Computed values

| crystal | system | functional | remark | result |
|---|---|---|---|---|
| (101) surface of α-cristobalite SiO2 with 4.9 Q³ silanols per nm² | reaction O-SiMe(NMe2)2* + H2O → O-SiMe(NMe2)(OH)* + HNMe2 (co-reactant's ligand exchange; following O-H* + SiMe(NMe2)3 → O-SiMe(NMe2)2* + HNMe2; the grafted Si is bonded to one O of the surface), calculated in a cell of 1.63 square nanometers | r2SCAN+rVV10 | - | highest occupied orbital energy E_HOMO of the unreacted slab (vacuum level at zero) -5.12 eV; position of the initial slab's lowest empty electronic state relative to E_vac -0.97 eV; slab HOMO energy vs. vacuum after reaction (any gas-phase product removed) -5.57 eV; energy of the slab's lowest unoccupied state relative to the vacuum level after reaction and removal of any gas-phase product -1.18 eV |
| H/Si(100)-(2×1) with H-Si-Si-H dimers | etch step (*Si)2SiI2 → the surface without it + SiI2(g) (SiI2 leaving; once the site has reacted with 1 HI), computational cell spanning 1.18 nm² in the surface plane | r2SCAN+rVV10 | its k-points omit Γ, so the gap may be too wide | slab valence band maximum (VBM) including surface states, relative to vacuum, before reaction -5.34 eV; lowest unoccupied orbital energy of the initial slab on the absolute vacuum scale -3.60 eV; highest occupied energy level of the slab relative to vacuum after the reaction step and removal of any gaseous product -5.36 eV; slab LUMO energy vs. vacuum after reaction, with any gas-phase product removed -4.34 eV |
| hydroxylated hexagonal La2O3(0001), with 10.0 OH per nm² | reaction O-H* + HfCp(NMe2)3 → O-Hf(C5H5)(NMe2)2* + HNMe2 (first ligand exchange), calculated in a cell of 1.20 square nanometers | r2SCAN+rVV10 | - | highest occupied orbital energy E_HOMO of the unreacted slab (vacuum level at zero) -4.62 eV; position of the initial slab's lowest empty electronic state relative to E_vac -0.86 eV; change in the supercell dipole moment along the outward surface normal from the pre-reaction surface to the TS -0.35 e Å |
| dimerized Si0.5Ge0.5(100)-(2×1) with all dimer atoms singly capped by hydrogen | etch step (*Ge)(*Si)(*SiH)GeH + H2O(g) → (*Si)(*SiH)GeH(OH) + *GeH (H2O breaking the Ge-Ge back bond), Ge bound before reaction to one H (1.54 Å), two Si (2.40 and 2.46 Å) and another Ge (2.44 Å), of which the 2.44 Å bond breaks, 1.22 nm² in-plane cell | r2SCAN+rVV10 | its k-points omit Γ, so the gap may be too wide; one random arrangement of the alloy | slab valence band maximum (VBM) including surface states, relative to vacuum, before reaction -5.06 eV; lowest unoccupied orbital energy of the initial slab on the absolute vacuum scale -3.38 eV |